Computed values

crystal	system	functional	quadrupole coupling eQVzz/h of ⁶⁹Ga [MHz]	net spin on the atom (in its Voronoi cell) [electrons]
alpha-gallium(III) nitride	nearest-neighbor B<sub>Ga</sub>–F<sub>i</sub> pair, charge 0, spin 1/2, about Cs symmetry, nucleus: Ga with 4 N at 1.92 to 1.95 Å, 1.92 Å from the atom with the most spin	r2SCAN on HSE06 geometries	25.7	0.004